Calculated properties

Ga2InLuO6 (No. 146), -1.6% biaxial strain in the (0001) plane | DFT (PBEsol) (remark: doubtful) | reciprocal of the direction-averaged inverse hole effective mass: 2.259 m_0
Ge3N8Si3 (No. 5), +0.5% uniaxial strain along [100] | GLLB-SC (remark: doubtful) | reciprocal of the direction-averaged inverse hole effective mass: 1.519 m_0
AlGaSb2 (No. 115) | DFT (PBE) | reciprocal of the direction-averaged inverse hole effective mass: 0.067 m_0
BaCa2S3 (No. 164) | RPBE | reciprocal of the direction-averaged inverse hole effective mass: 0.488 m_0
Hf2MgO5 (No. 63), +0.75% uniaxial strain along [001] | DFT (PBEsol) (remark: doubtful) | reciprocal of the direction-averaged inverse hole effective mass: 1.028 m_0
N2NaTa (No. 166) | DFT (PBE) (remark: doubtful) | reciprocal of the direction-averaged inverse hole effective mass: 0.327 m_0
AsLi6NbO8 (No. 3), +2% uniaxial strain along [010] | DFT (PBEsol) | reciprocal of the direction-averaged inverse hole effective mass: 1.930 m_0 | strain energy per atom: 1.382 meV/atom | uniaxial stress (+ tensile, − compressive): 2.526 GPa
LuGaAl2O6 (R3) | revPBE | reciprocal of the direction-averaged inverse hole effective mass: 3.362 m_0
Ge3HfO8 (No. 12) | r2SCAN meta-GGA | reciprocal of the direction-averaged inverse hole effective mass: 1.516 m_0
CdO6Sn2Zn (No. 146), on the lattice of CdZnGe2O6 | r2SCAN meta-GGA | reciprocal of the direction-averaged inverse hole effective mass: 1.692 m_0
TiO2 (Fd-3m), -2.4% biaxial strain in the (001) plane | DFT (PBE) (remark: doubtful) | reciprocal of the direction-averaged inverse hole effective mass: 1.293 m_0; vs measured: unstrained TiO2 (anatase, I41/amd): hole mass 0.8 m_e
barium oxide (No. 129) | LDA (VWN) | reciprocal of the direction-averaged inverse hole effective mass: 1.586 m_0